KSb(PO4)2 (R-3)
functional: r²SCAN
density: 3.47 g/cm³
energy above competing phases: -22 meV/atom
cohesive energy: 4.92 eV/atom

potassium sodium bismuth fluoride KNa2Bi3F12 (P3)
functional: G0W0 with spin-orbit coupling
calculated band gap: 6.74 eV

SrBi2O3(TeO3) (Cmc2_1)
functional: r²SCAN
formation energy: -1.67 eV per atom

YTcB2 (Pnma)
functional: r²SCAN
net magnetic moment: 0.00 μB per atom

Cs2ZrSeCl4 (Cmcm)
functional: r²SCAN
formation energy: -2.15 eV per atom

TiZn7 intermetallic (Fm-3m)
functional: anisotropic Eliashberg theory in PBEsol
superconducting temperature by anisotropic Eliashberg theory: 0.8 K

TaWO5(ClO2) (P-1)
functional: r2SCAN, of the electrons alone, at long wavelengths
birefringence: 0.363
refractive index: 2.117

Li3TiB4H (P-6m2)
functional: r²SCAN
net magnetic moment: 0.00 μB per atom

ordered Rb0.5K0.5GeCl3 (P2_1/c)
functional: r2SCAN+rVV10
density: 2.81 g/cm³
energy above competing phases: 0 meV/atom
cohesive energy: 3.33 eV/atom

Na2PdSe2 (Cmc21)
functional: r²SCAN
electronic permittivity: 7.28
lowest optical vibration at Γ: 26 cm⁻¹
highest vibration at Γ, with the longitudinal shift: 249 cm⁻¹

titanium antimonide Ti3Sb (Pm-3n)
functional: r²SCAN
density: 6.17 g/cm³
energy above competing phases: -35 meV/atom
cohesive energy: 4.59 eV/atom
states at Fermi level: 0.64 per eV per atom

Pd2SnPo (P-6m2)
functional: r2SCAN, from the optical spectrum
plasma energy of the free electrons: 5.54 eV

titanium molybdenum carbide TiMoC2 (R-3m)
functional: r²SCAN
net magnetic moment: 0.00 μB per atom

SbTe3 (R-3m)
functional: optB86b-vdW
formation energy: -0.05 eV per atom

Ba2ZrSi2O8 (P4bm)
functional: PBEsol
volume: 15.1 Å³ per atom

BaRh2Al2 intermetallic (I4/mmm)
functional: PBEsol
density: 6.78 g/cm³
states at Fermi level: 0.52 per eV per atom